We ran GGA-PBEsol on CdHg<sub>4</sub>Zn<sub>3</sub>S<sub>8</sub> (P3m1) and found that its C44 is 17.27 GPa, its ν<sub>H</sub> is 0.360, its longitudinal sound velocity v<sub>l</sub> (polycrystalline) is 3.830 km/s, its transverse acoustic velocity v<sub>T</sub> in polycrystalline form is 1.790 km/s and its Debye temperature (elastic) is 211.4 K.
When Ba<sub>3</sub>TiSe<sub>5</sub> (I4/mcm) is calculated with MACE-MPA-0+D3(BJ) (machine-learned potential), the C44 is 29.14 GPa, the ν<sub>H</sub> is 0.262, the longitudinal sound velocity v<sub>l</sub> (polycrystalline) is 3.520 km/s, the transverse acoustic velocity v<sub>T</sub> in polycrystalline form is 1.998 km/s and the Debye temperature (elastic) is 212.9 K.
When HfTiZnCu (P4mm) is calculated with PET-OMat-S (machine-learned potential), the C44 is 76.10 GPa, the ν<sub>H</sub> is 0.336, the longitudinal sound velocity v<sub>l</sub> (polycrystalline) is 4.267 km/s, the transverse acoustic velocity v<sub>T</sub> in polycrystalline form is 2.121 km/s and the Debye temperature (elastic) is 279.0 K.
We ran PET-OMAD-S (machine-learned potential) on Al<sub>4</sub>P<sub>2</sub>AsSb (I-4) and found that its C44 is 49.38 GPa, its ν<sub>H</sub> is 0.271, its empirical-model Hv is 5.656 GPa, its longitudinal sound velocity v<sub>l</sub> (polycrystalline) is 5.999 km/s, its transverse acoustic velocity v<sub>T</sub> in polycrystalline form is 3.360 km/s and its Debye temperature (elastic) is 391.9 K.
We ran PET-OMat-S+D3(BJ) (machine-learned potential) on Be<sub>2</sub>HgZnS<sub>4</sub> (P3m1) and found that its C44 is 24.88 GPa, its ν<sub>H</sub> is 0.313, its longitudinal sound velocity v<sub>l</sub> (polycrystalline) is 5.027 km/s, its transverse acoustic velocity v<sub>T</sub> in polycrystalline form is 2.622 km/s and its Debye temperature (elastic) is 333.8 K.
We ran Stillinger-Weber (force field) on HgZn<sub>4</sub>SSe<sub>4</sub> (R3m) and found that its C44 is 25.15 GPa, its ν<sub>H</sub> is 0.323, its longitudinal sound velocity v<sub>l</sub> (polycrystalline) is 4.163 km/s, its transverse acoustic velocity v<sub>T</sub> in polycrystalline form is 2.130 km/s and its Debye temperature (elastic) is 249.2 K.
We ran GGA-PBEsol on W<sub>2</sub>Ru<sub>3</sub>Al<sub>3</sub> (P-6m2) and found that its C44 is 49.55 GPa, its ν<sub>H</sub> is 0.359, its longitudinal sound velocity v<sub>l</sub> (polycrystalline) is 5.486 km/s, its transverse acoustic velocity v<sub>T</sub> in polycrystalline form is 2.574 km/s and its Debye temperature (elastic) is 355.6 K.
We ran MACE-MPA-0 (machine-learned potential) on Ta<sub>4</sub>W<sub>3</sub> (I4/mmm) and found that its C44 is 70.55 GPa, its ν<sub>H</sub> is 0.357, its longitudinal sound velocity v<sub>l</sub> (polycrystalline) is 4.748 km/s, its transverse acoustic velocity v<sub>T</sub> in polycrystalline form is 2.239 km/s and its Debye temperature (elastic) is 290.4 K.
We ran PET-OMAD-S (machine-learned potential) on xenotime yttrium orthophosphate and found that its C44 is 72.04 GPa, its ν<sub>H</sub> is 0.301, its longitudinal sound velocity v<sub>l</sub> (polycrystalline) is 7.327 km/s, its transverse acoustic velocity v<sub>T</sub> in polycrystalline form is 3.905 km/s and its Debye temperature (elastic) is 569.2 K.
We ran MACE-MPA-0 (machine-learned potential) on Sr2Ge3Al (P-6m2) and found that its C44 is 20.96 GPa, its ν<sub>H</sub> is 0.321, its longitudinal sound velocity v<sub>l</sub> (polycrystalline) is 3.768 km/s, its transverse acoustic velocity v<sub>T</sub> in polycrystalline form is 1.936 km/s and its Debye temperature (elastic) is 217.4 K.
We ran HSE12 on MgTaZn2 (Fm-3m) and found that its C44 is 65.38 GPa and its ν<sub>H</sub> is 0.391.
When BaSrSbCl (R3m) is calculated with PET-MAD-S 1.6 (machine-learned potential), the C44 is 15.11 GPa, the ν<sub>H</sub> is 0.265, the longitudinal sound velocity v<sub>l</sub> (polycrystalline) is 3.197 km/s, the transverse acoustic velocity v<sub>T</sub> in polycrystalline form is 1.809 km/s and the Debye temperature (elastic) is 178.4 K.
We ran MACE-MPA-0+D3(BJ) (machine-learned potential) on SrLiBi (P6<sub>3</sub>/mmc) and found that its C44 is 32.44 GPa, its ν<sub>H</sub> is 0.183, its longitudinal sound velocity v<sub>l</sub> (polycrystalline) is 3.462 km/s, its transverse acoustic velocity v<sub>T</sub> in polycrystalline form is 2.157 km/s and its Debye temperature (elastic) is 233.7 K.
We ran MACE-MPA-0 (machine-learned potential) on LaMgZn<sub>2</sub>Al<sub>2</sub> (P-3m1) and found that its C44 is 32.43 GPa, its ν<sub>H</sub> is 0.254, its longitudinal sound velocity v<sub>l</sub> (polycrystalline) is 4.998 km/s, its transverse acoustic velocity v<sub>T</sub> in polycrystalline form is 2.872 km/s and its Debye temperature (elastic) is 345.4 K.
We ran PBEsol+D3(BJ) on SrGa<sub>2</sub>P<sub>2</sub> (R-3m) and found that its C44 is 47.80 GPa, its ν<sub>H</sub> is 0.227, its longitudinal sound velocity v<sub>l</sub> (polycrystalline) is 5.439 km/s, its transverse acoustic velocity v<sub>T</sub> in polycrystalline form is 3.234 km/s and its Debye temperature (elastic) is 383.7 K.
When Ta<sub>3</sub>MoV<sub>2</sub>C<sub>6</sub> (P4mm) is calculated with PET-OMat-S (machine-learned potential), the C44 is 139.3 GPa, the ν<sub>H</sub> is 0.258, the longitudinal sound velocity v<sub>l</sub> (polycrystalline) is 7.032 km/s, the transverse acoustic velocity v<sub>T</sub> in polycrystalline form is 4.016 km/s and the Debye temperature (elastic) is 607.0 K.
We ran SevenNet-0 (machine-learned potential) on BaMg2P2O8 (R-3) and found that its C44 is 36.08 GPa, its ν<sub>H</sub> is 0.218, its longitudinal sound velocity v<sub>l</sub> (polycrystalline) is 5.597 km/s, its transverse acoustic velocity v<sub>T</sub> in polycrystalline form is 3.360 km/s and its Debye temperature (elastic) is 474.9 K.
We ran PET-OMat-S (machine-learned potential) on Hg<sub>3</sub>Se<sub>2</sub>Te (P3m1) and found that its C44 is 11.52 GPa, its ν<sub>H</sub> is 0.338, its longitudinal sound velocity v<sub>l</sub> (polycrystalline) is 2.724 km/s, its transverse acoustic velocity v<sub>T</sub> in polycrystalline form is 1.347 km/s and its Debye temperature (elastic) is 140.6 K.
We ran PET-OMat-S+D3(BJ) (machine-learned potential) on InAl<sub>4</sub>N<sub>5</sub> (R-3m) and found that its C44 is 155.2 GPa, its ν<sub>H</sub> is 0.235, its longitudinal sound velocity v<sub>l</sub> (polycrystalline) is 9.520 km/s, its transverse acoustic velocity v<sub>T</sub> in polycrystalline form is 5.606 km/s and its Debye temperature (elastic) is 887.1 K.
When YIr<sub>2</sub>GeP (I4mm) is calculated with PET-OMat-S (machine-learned potential), the C44 is 55.18 GPa, the ν<sub>H</sub> is 0.299, the longitudinal sound velocity v<sub>l</sub> (polycrystalline) is 4.732 km/s, the transverse acoustic velocity v<sub>T</sub> in polycrystalline form is 2.534 km/s and the Debye temperature (elastic) is 328.5 K.
We ran PET-MAD-S 1.6 (machine-learned potential) on Ba<sub>2</sub>SrAs<sub>2</sub> (P-3m1) and found that its C44 is 22.20 GPa, its ν<sub>H</sub> is 0.304, its longitudinal sound velocity v<sub>l</sub> (polycrystalline) is 3.449 km/s, its transverse acoustic velocity v<sub>T</sub> in polycrystalline form is 1.829 km/s and its Debye temperature (elastic) is 183.1 K.
When MgCd<sub>4</sub>Hg<sub>3</sub>Se<sub>8</sub> (P3m1) is calculated with GGA-PBEsol, the C44 is 12.13 GPa, the ν<sub>H</sub> is 0.372, the longitudinal sound velocity v<sub>l</sub> (polycrystalline) is 3.327 km/s, the transverse acoustic velocity v<sub>T</sub> in polycrystalline form is 1.500 km/s and the Debye temperature (elastic) is 165.5 K.
When Sc<sub>2</sub>RuNi (Fm-3m) is calculated with WC, the C44 is 61.23 GPa, the ν<sub>H</sub> is 0.314, the longitudinal sound velocity v<sub>l</sub> (polycrystalline) is 5.734 km/s, the transverse acoustic velocity v<sub>T</sub> in polycrystalline form is 2.987 km/s and the Debye temperature (elastic) is 398.4 K.
When NaCaScF6 (P3) is calculated with SevenNet-0 (machine-learned potential), the C44 is 45.65 GPa, the ν<sub>H</sub> is 0.287, the longitudinal sound velocity v<sub>l</sub> (polycrystalline) is 6.425 km/s, the transverse acoustic velocity v<sub>T</sub> in polycrystalline form is 3.514 km/s and the Debye temperature (elastic) is 513.7 K.